| Compound | Symmetry | Method | Result |
|---|---|---|---|
| BaCaHgCl6 | No. 163 | r²SCAN+rVV10 | Bader partial charge averaged over Ba sites 1.65 e; Bader partial charge averaged over Ca sites 1.60 e; Bader partial charge averaged over Hg sites 0.98 e; Bader partial charge averaged over Cl sites -0.71 e |
| Ra3Y4O9 | R32 | r2SCAN | Bader partial charge averaged over Ra sites 1.56 e; Bader partial charge averaged over Y sites 2.16 e; Bader partial charge averaged over O sites -1.48 e |
| La2Sc2Ge2O | I4/mmm | r2SCAN | Bader partial charge averaged over La sites 1.28 e; Bader partial charge averaged over Sc sites 1.57 e; Bader partial charge averaged over Ge sites -2.10 e; Bader partial charge averaged over O sites -1.49 e |
| Mn2Al5 | No. 12 | r2SCAN | Bader partial charge averaged over Mn sites -0.75 e; Bader partial charge averaged over Al sites 0.30 e |
| Rb2CuBr3Cl | Immm | r²SCAN+U+rVV10 | Bader partial charge averaged over Rb sites 0.85 e; Bader partial charge averaged over Cu sites 0.85 e; Bader partial charge averaged over Br sites -0.63 e; Bader partial charge averaged over Cl sites -0.67 e |
| CaAgZnGe2 | I-4m2 | r2SCAN | Bader partial charge averaged over Ca sites 1.43 e; Bader partial charge averaged over Ag sites -0.32 e; Bader partial charge averaged over Zn sites 0.21 e; Bader partial charge averaged over Ge sites -0.66 e |
| CH8BN | Pnma | r²SCAN+rVV10 | Bader partial charge averaged over C sites 0.29 e; Bader partial charge averaged over H sites -0.11 e; Bader partial charge averaged over B sites 1.92 e; Bader partial charge averaged over N sites -1.30 e |
| YPt4In6 | No. 121 | r2SCAN | Bader partial charge averaged over Y sites 1.79 e; Bader partial charge averaged over Pt sites -1.27 e; Bader partial charge averaged over In sites 0.55 e |
| KPuSnTe3 | No. 11 | r²SCAN+rVV10 | Bader partial charge averaged over K sites 0.81 e; Bader partial charge averaged over Pu sites 1.59 e; Bader partial charge averaged over Sn sites 0.47 e; Bader partial charge averaged over Te sites -0.96 e |
| Y4Zr2Sn3N3 | C2/c | r2SCAN | Bader partial charge averaged over Y sites 1.62 e; Bader partial charge averaged over Zr sites 1.53 e; Bader partial charge averaged over Sn sites -1.16 e; Bader partial charge averaged over N sites -2.02 e |
| La3Rh6Bi5 | No. 59 | r2SCAN | Bader partial charge averaged over La sites 1.52 e; Bader partial charge averaged over Rh sites -0.68 e; Bader partial charge averaged over Bi sites -0.10 e |
| Sr4NiZn3 | No. 25 | r2SCAN | Bader partial charge averaged over Sr sites 1.21 e; Bader partial charge averaged over Ni sites -1.38 e; Bader partial charge averaged over Zn sites -1.15 e |
| sodalite-type Sr4Al6WO16 | No. 217 | r2SCAN | Bader partial charge averaged over Sr sites 1.67 e; Bader partial charge averaged over Al sites 2.57 e; Bader partial charge averaged over W sites 2.90 e; Bader partial charge averaged over O sites -1.56 e |
| Gd3Al2 | P42/mnm | r2SCAN | Bader partial charge averaged over Gd sites 0.88 e; Bader partial charge averaged over Al sites -1.32 e |
| Tl2BeF4 | Pnma | r2SCAN | Bader partial charge averaged over Tl sites 0.89 e; Bader partial charge averaged over Be sites 1.78 e; Bader partial charge averaged over F sites -0.89 e |
| RbBi2Br7 | No. 2 | r²SCAN+rVV10 | Bader partial charge averaged over Rb sites 0.89 e; Bader partial charge averaged over Bi sites 1.50 e; Bader partial charge averaged over Br sites -0.56 e |
| Ti3Ni2IrAl3 | P-62m | r2SCAN | Bader partial charge averaged over Ti sites 1.29 e; Bader partial charge averaged over Ni sites -2.13 e; Bader partial charge averaged over Ir sites -3.60 e; Bader partial charge averaged over Al sites 1.33 e |
| Na2In2IrO6 | No. 12 | r2SCAN | Bader partial charge averaged over Na sites 0.88 e; Bader partial charge averaged over In sites 1.87 e; Bader partial charge averaged over Ir sites 1.71 e; Bader partial charge averaged over O sites -1.20 e |
| Rh2Se3 | No. 60 | r2SCAN | Bader partial charge averaged over Rh sites 0.33 e; Bader partial charge averaged over Se sites -0.22 e |
| YbPuO4 | No. 166 | r²SCAN+U | Bader partial charge averaged over Yb sites 2.19 e; Bader partial charge averaged over Pu sites 2.62 e; Bader partial charge averaged over O sites -1.20 e |
| ZrNb2Ga4 | No. 139 | r2SCAN | Bader partial charge averaged over Zr sites 1.45 e; Bader partial charge averaged over Nb sites 0.64 e; Bader partial charge averaged over Ga sites -0.68 e |
| VWNiIr | No. 47 | r2SCAN | Bader partial charge averaged over V sites 1.08 e; Bader partial charge averaged over W sites 0.53 e; Bader partial charge averaged over Ni sites -0.32 e; Bader partial charge averaged over Ir sites -1.28 e |
| Sc2Mg6Zr | No. 191 | r2SCAN | Bader partial charge averaged over Sc sites -0.42 e; Bader partial charge averaged over Zr sites -3.06 e |
| Zr8CoNi2 | I4/mmm | r2SCAN | Bader partial charge averaged over Zr sites 0.63 e; Bader partial charge averaged over Co sites -1.98 e; Bader partial charge averaged over Ni sites -1.40 e |
| NaLi2Cl3 | No. 139 | r2SCAN | Bader partial charge averaged over Na sites 0.87 e; Bader partial charge averaged over Li sites 0.92 e; Bader partial charge averaged over Cl sites -0.90 e |
| Ba4LuSbO8 | No. 65 | r2SCAN | Bader partial charge averaged over Ba sites 1.54 e; Bader partial charge averaged over Lu sites 2.16 e; Bader partial charge averaged over Sb sites 3.01 e; Bader partial charge averaged over O sites -1.42 e |
| Sr2AlSnSe5 | Cmc21 | r²SCAN+rVV10 | Bader partial charge averaged over Sr sites 1.52 e; Bader partial charge averaged over Al sites 2.21 e; Bader partial charge averaged over Sn sites 1.10 e; Bader partial charge averaged over Se sites -1.27 e |
| Cs2LiAsO4 | No. 36 | r2SCAN | Bader partial charge averaged over Cs sites 0.87 e; Bader partial charge averaged over Li sites 0.90 e; Bader partial charge averaged over As sites 2.75 e; Bader partial charge averaged over O sites -1.34 e |
| La3Ru2Zn | No. 123 | r2SCAN | Bader partial charge averaged over La sites 1.19 e; Bader partial charge averaged over Ru sites -1.39 e; Bader partial charge averaged over Zn sites -0.80 e |
| Lu2Ni17 | P63/mmc | r2SCAN | Bader partial charge averaged over Lu sites 1.72 e; Bader partial charge averaged over Ni sites -0.20 e |
| NaFe2Mo2O8(OH)·H2O | No. 8 | r²SCAN+U | Bader partial charge averaged over Na sites 0.91 e; Bader partial charge averaged over Fe sites 1.54 e; Bader partial charge averaged over Mo sites 2.75 e; Bader partial charge averaged over O sites -1.14 e; Bader partial charge averaged over H sites 0.65 e |
| SrCu4Sn12 | No. 204 | r2SCAN | Bader partial charge averaged over Sr sites 1.38 e; Bader partial charge averaged over Cu sites -0.43 e; Bader partial charge averaged over Sn sites 0.03 e |